PBEsol gives orthorhombic BiPb11 (Pmm2) (-0.8% uniaxial strain along [001]) (remark: doubtful: the k-mesh, or the interpolation on it, may be too coarse) a ΔE vs. the undeformed cell of 0.362 meV per atom and a uniaxial normal stress (compression negative) of -0.563 GPa.